Calculated properties

Within rVV10, Zr4Se2Te3S3 (Cm) is found to have a theoretical band gap of 0.00 eV.
A thin film exposing the (111) face of CoPt3 (approximately 11 Å thick, with Zn on the outermost Co sites) was studied in HSE03, where its theoretical band gap equals 0.00 eV.